DFT results

| compound | case | method | remark | result |
|---|---|---|---|---|
| amorphous In-Ga-O with In:Ga = 2:1 | In atom (bonded to 7 O at 2.13 to 2.65 Å), pristine, quenched model 4 | DFT-r2SCAN | such values missed their lab check, which had only other elements; a learned potential made the glass | quadrupole coupling C_Q of ¹¹⁵In -141 MHz; field-gradient asymmetry η 0.50 |
| amorphous In-Zn oxide (In:Zn = 2:1) | In atom (bonded to 5 O; 2.60 Å from the defect) at two interstitial H from a split H2 (charge 0; as one H on metal and a hydroxyl; the metals nearest to either H are Zn at 1.6 Å, Zn at 1.7 Å, In at 2.6 Å, Zn at 2.6 Å and In at 2.6 Å) | LAK on r²SCAN geometries | such values missed their lab check, which had only other elements; a learned potential made the glass | quadrupole coupling C_Q of ¹¹⁵In 374 MHz |